DFT results

With r²SCAN, we obtain for an O atom (bonded to 1 In and 2 Zn; to 1 In and 3 Zn without the defect; 3.69 Å from the defect) at an O vacancy (charge +2; the missing O was bonded to 1 In, 1 Ga and 1 Zn; nearest metals In at 1.7 Å, Zn at 2.1 Å, Zn at 3.0 Å, Ga at 3.1 Å and Ga at 3.4 Å) in amorphous form of InGaZnO4 (remark: such values missed their lab check; a learned potential made the glass; includes a lasting rearrangement of the glass) a NQCC C_Q for ¹⁷O of 3.13 MHz and a quadrupolar asymmetry of 0.60.